Crystal	Symmetry	Theory	Result
Sr<sub>2</sub>Pt<sub>2</sub>Al	C2/c	DFT-r2SCAN	ρ 8.28 g/cc; E<sub>compound</sub> − E<sub>competing</sub> phases -22 meV/atom; crystal binding energy relative to isolated atoms 4.68 eV per atom; DOS(E<sub>F</sub>) 0.27 per eV per atom
Y<sub>5</sub>CuAgBi	Fmmm	DFT-PBEsol	ρ 6.66 g/cc; E<sub>compound</sub> − E<sub>competing</sub> phases 8 meV/atom; DOS(E<sub>F</sub>) 0.93 per eV per atom
RbHf<sub>5</sub>N<sub>6</sub>	P-3m1	DFT-r2SCAN	ρ 11.33 g/cc; crystal binding energy relative to isolated atoms 6.81 eV per atom; DOS(E<sub>F</sub>) 0.216 per eV per atom
Ba<sub>2</sub>La<sub>3</sub>Al<sub>2</sub>O<sub>9</sub>	I4/mmm	DFT-r2SCAN	ρ 6.49 g/cc; E<sub>compound</sub> − E<sub>competing</sub> phases 89 meV/atom; crystal binding energy relative to isolated atoms 6.33 eV per atom; DOS(E<sub>F</sub>) 0.19 per eV per atom
Zr<sub>2</sub>GeSiSe<sub>2</sub>	Immm	DFT-r2SCAN	ρ 6.44 g/cc; E<sub>compound</sub> − E<sub>competing</sub> phases 101 meV/atom; crystal binding energy relative to isolated atoms 5.25 eV per atom; DOS(E<sub>F</sub>) 0.19 per eV per atom
CsZr<sub>4</sub>In<sub>2</sub>Ga<sub>2</sub>	Cmmm	DFT-r2SCAN	ρ 6.24 g/cc; crystal binding energy relative to isolated atoms 4.16 eV per atom; DOS(E<sub>F</sub>) 0.548 per eV per atom
ScZr<sub>2</sub>NbN<sub>4</sub>	P6<sub>3</sub>/mmc	DFT-r2SCAN	ρ 6.80 g/cc; E<sub>compound</sub> − E<sub>competing</sub> phases 104 meV/atom; crystal binding energy relative to isolated atoms 6.93 eV per atom; DOS(E<sub>F</sub>) 0.26 per eV per atom
RbPb<sub>2</sub>I<sub>2</sub>Br<sub>3</sub>	I-42m	vdW-DF3-opt2	ρ 5.97 g/cc; E<sub>compound</sub> − E<sub>competing</sub> phases 9 meV/atom